Calculated properties

Zn incorporated on the Ti sublattice in rutile TiO2 (total magnetization (μB): 0 for q = 0, 1 for q = -1, metastable minimum for q = -1) was studied in HSE06 (remark: one charge is never the lowest (negative U); depends on the cell's size), where its mass-weighted displacement ΔQ between the charge states (0/-1) equals 1.44 amu^½ Å and its largest displacement of an atom between the charge states (0/-1) equals 0.10 Å.
InAlP2 (P-4m2) with Se on 1.56% of the P sites (3.4×10²⁰ cm⁻³) (ordered alloy, periodic array of neutral dopants, at the undoped r2SCAN lattice, no spin-orbit coupling) was studied in r2SCAN (remark: not checked against measurements; the sampled k-points may miss some valleys), where its Fermi level above the conduction band edge equals 0.176 eV.
An O atom (bonded to 2 In and 2 Zn; 3.29 Å from the defect) at interstitial H (charge -1; as H on metal; nearest metals Zn at 1.6 Å, In at 1.8 Å, Zn at 2.3 Å, Zn at 3.3 Å and In at 3.4 Å) in amorphous In-Zn-O with In:Zn = 1:2 was studied in HSE06 on r2SCAN geometries (remark: such values missed their lab check; a learned potential made the glass; usually not the lowest form at this charge), where its quadrupole coupling C_Q of ¹⁷O equals -1.21 MHz.
interstitial H in amorphous In-Si oxide (In:Si = 14:1) was studied in HSE06 (remark: a learned potential made the glass; the activation energy is too high, to judge by measurements on In-Ga-Zn oxides), where its standard deviation over samples of the long-range migration barrier from the deepest site (charge +1) equals 0.12 eV.
One impact of a neutral 25 eV He atom on clean W(100) surface (normally incident, aimed 1.86 Å from one top-layer W atom and 1.91 Å from another, substrate temperature 0 K, depths relative to the highest substrate atom, negative above it) was studied in r2SCAN molecular dynamics (remark: one trajectory, not a mean), where its kinetic energy of the slab (at 0.4 fs) equals 0.00 eV, its kinetic energy of the slab (at 2.3 fs) equals 0.00 eV, its kinetic energy of the slab (at 4.1 fs) equals 0.00 eV, its kinetic energy of the slab (at 6 fs) equals 0.00 eV, its kinetic energy of the slab (at 8 fs) equals 0.00 eV and its kinetic energy of the slab (at 10 fs) equals 0.01 eV.
Within r2SCAN+rVV10, the band of the bend of OH bonded to two Zr (the 3rd highest in wavenumber of 4 such; 3 modes per cell) at the reacting site before the step O-H* + SiMe3(NMe2) → O-SiMe3* + HNMe2 on hydroxylated (001) surface of monoclinic ZrO2 with 7.5 bridging OH groups per nm² (computational cell 1.1 nm² in area) (remark: such values missed their lab check in r2SCAN+rVV10; less sure, as it couples to atoms that were held) is found to have a harmonic wavenumber (intensity-weighted mean) of 577 cm-1 and a harmonic wavenumber with D in place of H of 476 cm-1.
Within B3LYP-D4/C-PCM, the tenth transition state in the aqueous cleavage of the Si-N bond of Si(NH2)3-N(SiH3)2 (a cluster model of silicon nitride) by HF with H3PO4 (3 further explicit waters, etchant at 1 mol/L, its parts already together, associative path; at this point: Si-N breaks) is found to have a Si-N distance (bond to the leaving group) of 2.841 Å and a magnitude of the imaginary frequency of 88 cm-1.
Within harmonic transition-state theory on optB88-vdW//rev-vdW-DF2, the surface step H2O* + Cl* → HCl* + OH* on the Al/Cu-terminated (101) surface of θ-CuAl2 (remark: the same calculation in rev-vdW-DF2 missed its lab check on barriers) is found to have a log10 of the forward rate constant in s⁻¹ (200 °C, per site at unit coverages) of 7.7, a log10 of the forward rate constant in s⁻¹ (300 °C, per site at unit coverages) of 8.6, a log10 of the forward rate constant in s⁻¹ (400 °C, per site at unit coverages) of 9.2 and a log10 of the backward rate constant in s⁻¹ (300 °C, per site at unit coverages) of 12.1.
An O atom (bonded to 4 In; 3.70 Å from the defect) at an O vacancy (charge +2; the missing O was bonded to 2 In and 1 Zn; nearest metals In at 2.3 Å, Zn at 2.4 Å, In at 2.6 Å, Zn at 2.9 Å and In at 3.1 Å) in amorphous In-Ga-Zn oxide (In:Ga:Zn = 4:1:1) was studied in r2SCAN (remark: such values missed their lab check; a learned potential made the glass), where its quadrupole coupling C_Q of ¹⁷O equals -1.39 MHz and its field-gradient asymmetry η equals 0.66.
near-interface V_Si in a SiO2/Si0.75Ge0.25(110) stack (Si0.75Ge0.25 strained to Si) (interface 1, 8.7 Å into Si0.75Ge0.25, 4×Si coordination) was studied in HISS (remark: one site in one model; a nearby site is lower; a lower state of another sort isn't counted; the same calculation in HSE06 missed its lab check), where its effective correlation energy U (charge -1) equals 0.21 eV.
An O atom (neighbours Ga at 1.84 Å (which has 4 O), Ga at 1.90 Å (4 O), Ga at 1.91 Å (4 O); 2.87 Å from the defect) at an O vacancy holding one H (charge +1; as H on metal; the missing O was bonded to 1 Ga and 2 Zn; nearest metals Zn at 1.6 Å, Zn at 1.9 Å, Ga at 2.8 Å, Ga at 3.2 Å and Ga at 3.4 Å) in amorphous Ga-Zn-O with Ga:Zn = 1:1 was studied in HSE06 on r2SCAN geometries (remark: such values missed their lab check; a learned potential made the glass; includes a lasting rearrangement of the glass), where its quadrupole coupling C_Q of ¹⁷O equals 6.05 MHz and its field-gradient asymmetry η equals 0.50.
Within HSE06, a S–vacancy defect pair (S_{O}–V_{Ga}) in β-Ga2O3 (space group C2/m) (charge 0, spin 1/2, on the Ga site with 4 O at a mean 1.84 Å and the O site with 3 Ga at a mean 1.87 Å, about C1 symmetry, nucleus: S with 1 O at 1.60 Å and 1 Ga at 2.30 Å, part of the defect and with the most spin) (remark: a lower, rearranged state exists; the sign means little, as η is near 1) is found to have a quadrupole coupling eQVzz/h of ³³S of -34.8 MHz and a field-gradient asymmetry η of 0.98.